Calculated properties

We ran r²SCAN+rVV10 on the reaction O-Hf(C5H5)2Me* + H2O → O-Hf(C5H5)2(OH)* + CH4 (co-reactant's ligand exchange; following O-H* + HfCp2Me2 → O-Hf(C5H5)2Me* + CH4; the grafted Hf is bonded to one O of the surface) on α-cristobalite SiO2(101) with 4.9 single silanols per nm² (1.63 nm² cell) (remark: not checked against measurements) and found that its pre-reaction adsorption energy, negative when bound is -0.69 eV, its reaction energy with both reactants and products at infinite separation is -1.80 eV, its reaction energy excluding product desorption (separated reactants to adsorbed products) is -2.00 eV and its E_des (product) is 0.20 eV.